When Cs2KCo3Se6 (space group C2/m) (+2.4% biaxial strain in the (100) plane, other dimensions held) is calculated with MACE-MPA-0 (machine-learned potential), the strain energy is 8.621 meV per atom and the ⟨σ∥⟩ (tension positive) is 2.329 GPa.

We ran BEEF-vdW on B20 RuGe (space group P213) (+2% [111] uniaxial strain) and found that its strain energy is 4.589 meV per atom and its stress along the uniaxial loading direction (positive for tension) is 5.074 GPa.